First-principles data

At the r2SCAN on r2SCAN+rVV10 geometries level, an O atom (in C7H11HfO2; bonded to C and Hf; accepting an H bond from O) of the adsorbed product of the step O-Hf(MeCp)2(OMe)* + H2O → O-Hf(MeCp)(OH)(OMe)* + MeCpH (earlier: Hf(MeCp)2Me(OMe) binds at O-H and loses Me as CH4) on silanol-terminated SiO2 (α-cristobalite, (101) face) with 4.9 single ≡Si–OH sites per nm² (adsorption density 0.61 nm⁻²) (remark: the product may have lower forms) shows a Bader charge of O (ground state) of -1.22 e, a Bader charge of O (with the core hole, counting its charge) of -0.70 e and an adsorbate's gain of Bader electrons with the core hole (which overstates the charge transfer) of 0.12.